First-principles data

Q: What does rev-vdW-DF2 give for MoCl5* + Si* → MoCl4* + SiCl* over Mo(321) at an Si precoverage of 5.4 per nm² (slab cell with a surface area of 1.11 nm²) (remark: this method missed its lab check on clean surfaces' barriers; the clean surface was searched harder than the layer; the clean surface's value is doubtful; the top lies below the separated reactants or products)?
A: The change in transition-state energy from the clean surface, with both energies relative to the gas is 1.72 eV.

Task: estimate the RPBE//rev-vdW-DF2 result for the reaction Ru(acac)2(CO)2* → Ru(CH3C(O)CHC(CH2)O)(acac)(CO)2* + H* on Ru(10-15) precovered with 1.2 acac per nm² (1.69 nm² cell, acac: acetylacetonate) (remark: it binds differently on the clean surface).
Answer: change in transition-state energy from the clean surface, with both energies relative to the gas 1.28 eV

Q: What does rev-vdW-DF2 give for the elementary step RhCl(PF3)2* → Rh(PF3)2* + Cl* on O-covered Rh(211) with 7.9 preadsorbed O atoms per nm² (slab cell with a surface area of 1.78 nm²) (remark: this method missed its lab check on clean surfaces' barriers; the barrier may be far too high, as the path may not begin at the reactant's lowest pose; the saddle has no imaginary mode on a rigid slab; the layer rearranges into a higher form than its reference, and a lower one may exist; the clean surface's value is doubtful)?
A: The change in transition-state energy from the clean surface, with both energies relative to the gas is 2.12 eV.